First-principles data

RbZn4As2P (space group P4/mmm)
functional: r2SCAN + SOC
valence spin splitting: 0.00 meV
valence spin splitting coefficient α: 0.00 eV Å
conduction spin splitting: 0.00 meV
conduction spin splitting coefficient α: 0.00 eV Å

Cs2Ti(IO3)6 (space group R-3)
functional: r2SCAN
mean Bader charge (Cs): 0.91 e
mean Bader charge (Ti): 2.41 e
mean Bader charge (I): 2.71 e
mean Bader charge (O): -1.14 e

C14H8O4 (space group P21/c)
functional: r2SCAN+rVV10
electron effective mass: 2.10 electron masses

MgIrPtIn (space group F-43m)
functional: r2SCAN
mean Bader basin volume (Mg): 5.1 Å³
mean Bader basin volume (Ir): 22.9 Å³
mean Bader basin volume (Pt): 22.4 Å³
mean Bader basin volume (In): 14.1 Å³

CrFe2Co (space group P4/mmm)
functional: r2SCAN
field gradient Vzz (Cr): 0.83 ×10²¹ V/m²
field gradient's asymmetry (Cr): 0.00
quadrupole coupling size (Cr): 3.03 MHz
highest NQR line (Cr): 1.51 MHz
field gradient Vzz (Fe): -2.91 ×10²¹ V/m²
field gradient's asymmetry (Fe): 0.87

CuFeBr2Cl2 (space group C2)
functional: r2SCAN+U+rVV10
formation energy: -0.73 eV per atom

La3PtSi2 (space group Pnma)
functional: r2SCAN
mean Bader charge (La): 1.38 e
mean Bader charge (Pt): -1.62 e
mean Bader charge (Si): -1.26 e

KTP-type AgTiO(PO4)
functional: r2SCAN
electrons per atom (filled shells, Ag 4d): 9.9
band centre from the valence band top (filled shells, Ag 4d): -1.14 eV
electrons per atom (filled shells, Ti 3d): 1.9
band centre from the valence band top (filled shells, Ti 3d): -3.91 eV
electrons per atom (filled shells, P 3p): 1.0
band centre from the valence band top (filled shells, P 3p): -5.89 eV

ordered Cs0.5Rb0.125K0.375F (space group R-3m)
functional: r2SCAN shifted to the HSE06 gap
refractive index at long wavelengths: 1.48
electronic permittivity: 2.19
refractive index at 589 nm: 1.49
birefringence at long wavelengths: 0.005
birefringence at 589 nm: 0.005
Abbe number: 82

ordered Rb0.5K0.5NpCl4 (space group P-1)
functional: r2SCAN+rVV10
magnetic moment: 0.00 μB per atom

C9H9NNaO7PS (space group P-1)
functional: r2SCAN+rVV10
energy above hull: 240 meV/atom
cohesive energy: 4.91 eV/atom
density: 1.80 g/cm³

Hf2CoB2 (space group P4/mbm)
functional: r2SCAN
states at Fermi level with spin-orbit coupling: 0.32 per eV per atom
cohesive energy with spin-orbit coupling: 6.54 eV/atom

W2RhIr2B5 (space group Imm2)
functional: r2SCAN
reflectance (450 nm): 52 %
reflectance (550 nm): 51 %
reflectance (633 nm): 53 %
reflectance (650 nm): 54 %

KAg2AsSe3S (space group Cm)
functional: r2SCAN+rVV10
electron density of states mass: 0.21 m_e
effective density of conduction states at 300 K: 2.3e+18 per cm³
distance to the next conduction band: 2.00 eV
hole mass: 0.63 m_e
hole density of states mass: 0.69 m_e
effective density of valence states at 300 K: 1.4e+19 per cm³

ZrTi2Nb (space group P4/mmm)
functional: r2SCAN
quadrupole coupling size (Ti): 4.50 MHz
highest NQR line (Ti): 0.964 MHz
field gradient Vzz (Nb): 6.01 ×10²¹ V/m²
field gradient's asymmetry (Nb): 0.00
quadrupole coupling size (Nb): 46.5 MHz
highest NQR line (Nb): 7.75 MHz

Ag2CuPSe4 (space group I-4)
functional: r2SCAN
hole mass (in the ab plane): 0.83 m_e
hole mass (along c): 0.91 m_e

Y6Fe2Sb (space group Immm)
functional: r2SCAN
plasma frequency: 1.43 eV
rms Fermi velocity: 1.79 ×10⁵ m/s
resistivity times mean free path: 48.1 ×10⁻¹⁶ Ω m²
lowest plasma frequency: 1.08 eV
highest plasma frequency: 1.77 eV
resistivity times mean free path along best axis: 33.4 ×10⁻¹⁶ Ω m²

Cu3FeO6 (space group Cmmm)
functional: r2SCAN+U
mean Bader basin volume (Cu): 8.6 Å³
mean Bader basin volume (Fe): 8.0 Å³
mean Bader basin volume (O): 10.9 Å³

Li3Au3In2 (space group R3m)
functional: r2SCAN
mean Bader charge (Li): 0.87 e
mean Bader charge (Au): -1.11 e
mean Bader charge (In): 0.37 e

Mg8RhIr2 (space group Immm)
functional: r2SCAN
nearest neighbours (Mg–Mg): 2.71 Å
nearest neighbours (Mg–Ir): 2.72 Å
nearest neighbours (Mg–Rh): 2.80 Å

Ba2Sn3Ge2 (space group C2/m)
functional: r2SCAN
elastic constant (C44): 24.8 GPa
elastic constant (C55): 10.7 GPa
elastic constant (C66): 29.6 GPa
elastic constant (C15): 0.2 GPa
elastic constant (C25): 4.5 GPa
elastic constant (C35): 0.4 GPa

Y6Ge2PTe3 (space group C2/m)
functional: r2SCAN+rVV10
daylight through a 10 nm film: 43 %
width of hyperbolic range: 0.00 eV
mean interband ε2 from 800 to 2500 nm: 4.0

Ca4GeBi (space group C2/c)
functional: HSE06
theoretical band gap: 0.00 eV

YMgHg2 (space group Fm-3m)
functional: r2SCAN
states at the Fermi level per eV per atom of its element (Y 4d): 0.50
states at the Fermi level per eV per atom of its element (Hg 5d): 0.014